We ran DFT (r2SCAN) on ZnBe2Si3N6 (C2, No. 5) and found that its calculated electronic band gap is 3.89 eV.